We ran r2SCAN+D3(BJ) on ordered AlSe0.5S0.5 (P3m1, No. 156) (P3m1-type order, 33% pairs of dissimilar atoms) and found that its ΔE relative to the P-6m2 ordered structure (33% unlike pairs) is 0.165 meV/atom.

When ordered Ta0.5Nb0.5C (P3m1, No. 156) is calculated with DFT-r2SCAN (remark: doubtful: it includes the strain energy of another functional's geometry), the ΔE relative to the P-6m2 ordered structure (33% unlike pairs) is -0.758 meV/atom.

When ordered GaSe0.5S0.5 (P3m1, No. 156) (P3m1-type order, 0% pairs of dissimilar atoms) is calculated with PET-OMat-S+D3(BJ) (machine-learned potential), the ΔE relative to the P-6m2 ordered structure (33% unlike pairs) is -0.025 meV/atom.

We ran PET-MAD-S 1.6 (machine-learned potential) on InTaScC (P-3m1, No. 164) (P3m1-type order, 0% pairs of dissimilar atoms) and found that its ΔE relative to the P-6m2 ordered structure (33% unlike pairs) is 49.34 meV/atom.